Computed values

hydroxylated α-cristobalite SiO2(101) (single silanols, 4.9 OH/nm²), Mo atom (in Cl3H3MoN2; bonded to N and 3 Cl, and to O of the surface) of the adsorbed product of the step O-MoCl4* + N2H4 → O-MoCl3(NHNH2)* + HCl (earlier: MoCl5 binds at O-H and loses Cl as HCl), coverage 0.61 × 10¹⁴ cm⁻²
functional: r²SCAN on r²SCAN+rVV10 geometries
remark: the product may have lower forms
ground-state Bader charge of Mo: 2.07 e
net Bader charge of the core-ionized molybdenum atom, core-hole charge included: 1.80 e
local spin moment ms(Mo) in the ground state: 1.18 μB
local spin moment ms(Mo) with the core hole present: 0.88 μB
Bader electrons gained by the adsorbate upon core-hole creation (overestimates the charge transfer): 0.28

one Co atom on free-standing pristine monolayer GaSe
functional: rev-vdW-DF2 on r²SCAN+rVV10 geometries
remark: not checked against measurements; a trap on the path costs more to leave
energy barrier for passing through the monolayer from the landing site: 0.01 eV

amorphous InGaZnO4 of low density (5.53 g/cm³), Zn atom (bonded to 4 O; 2.36 Å from the defect) at interstitial H (charge -1; as a hydroxyl; nearest metals Zn at 2.4 Å, Zn at 2.4 Å, Ga at 2.5 Å, In at 2.9 Å and Ga at 2.9 Å)
functional: HSE06 on r²SCAN geometries
remark: such values missed their lab check; a learned potential made the glass; metals trap two of the electrons, and in HSE06 such forms are almost never as stable as charge +1; includes a lasting rearrangement of the glass
⁶⁷Zn NMR quadrupolar coupling parameter C_Q: 30.2 MHz

substitutional N at the S site in a freestanding 2H-WS2 monolayer under a tensile biaxial strain of 4%
functional: rev-vdW-DF2
equilibrium charge state at midgap: 0.00 e